{"compound": "GaN", "system": "Mn replacing Ga, charge +2, spin 1, about C3v symmetry, nucleus: Ga with 4 N at 1.93 to 2.04 Å, 3.21 Å from the atom with the most spin, mean of 3 alike", "method": "PBEsol on HSE06 geometries", "remark": "the isotropic part lacks core polarization", "gallium-69 contact hyperfine constant [MHz]": 18.3, "b(⁶⁹Ga) (axial hf term, A∥ = a + 2b) [MHz]": 2.40}